Compound  Case  Functional  Remark  Result
aqueous-phase Si–O bond scission in the SiO2 cluster model Si(OH)F2-OSiH3 by HF in the presence of H3PO4  associative route in 1 M pre-associated etchant with 3 extra explicit solvent waters  ωB97M-V/SMD//B3LYP-D4  this method missed its lab check; in ωB97M-V/SMD it lies below a neighboring minimum, so is no barrier from that side  ΔG‡(TS2, H transfer) measured from the separated reactants at 25 °C 41.6 kJ mol⁻¹; G(TS3, Si-O breaking) − ΣG(isolated reactants) at 25 °C 34.7 kJ mol⁻¹
amorphous In-Zn oxide (In:Zn = 2:1)  O atom (bonded to 1 In and 2 Zn; 3.26 Å from the defect) at an O vacancy (charge +2; the missing O was bonded to 1 In and 3 Zn; nearest metals Zn at 2.0 Å, Zn at 2.0 Å, Zn at 2.3 Å, In at 2.7 Å and In at 3.3 Å)  r²SCAN  such values missed their lab check; a learned potential made the glass  oxygen-17 quadrupolar coupling C_Q 4.20 MHz; quadrupole asymmetry parameter η 0.63